crystal & space group & method & enthalpy of formation [eV atom⁻¹] \\
\hline
TaZr & P$\bar{3}$m1 & r2SCAN & 0.28 \\